First-principles data

r2SCAN predicts that HfMo2 in Fd-3m has an electrons per atom (filled shells, Hf 5d) of 2.8, a band centre from the Fermi level (filled shells, Hf 5d) of -1.74 eV, an electrons per atom (filled shells, Mo 4d) of 5.2 and a band centre from the Fermi level (filled shells, Mo 4d) of -2.35 eV.